Calculated properties

| compound | symmetry | method | result |
|---|---|---|---|
| RbPbCrF6 | P3 | r2SCAN+U | μ_Cr 2.38 Bohr magnetons |
| NiB2S4O16 | C2/c | r2SCAN+U | μ_Ni 1.76 Bohr magnetons |
| NaTlNbCl6 | P-31c | r2SCAN+rVV10 | μ_Nb 0.63 Bohr magnetons |
| Co(IO3)2·4H2O | P21/c | r2SCAN+rVV10 | μ_Co 2.57 Bohr magnetons |
| K2NiPuO6 | I4/mmm | r2SCAN+U | μ_Ni 1.11 Bohr magnetons; μ_Pu 1.20 Bohr magnetons |
| La2CeAu2Zn2Si4 | Immm | r²SCAN | μ_Ce 0.96 Bohr magnetons |
| TlFeTc2O8 | P-1 | r2SCAN+U | μ_Fe 3.45 Bohr magnetons; μ_Tc -0.20 Bohr magnetons |
| Y4In | I4/m | r²SCAN | μ_Y 0.27 Bohr magnetons; μ_In -0.06 Bohr magnetons |